[r2SCAN+rVV10] CF₂ adsorbed on H-terminated 4H-SiC(0001̄), with one H on each top C atom, non-dissociative adsorption, θ = 1.02 nm⁻² (remark: at best metastable, as a reacted form is lower in r2SCAN+rVV10): nearest nonbonded approach of adsorbate C to surface H = 2.36 Å, largest change in C-F bond length on adsorption = 0.002 Å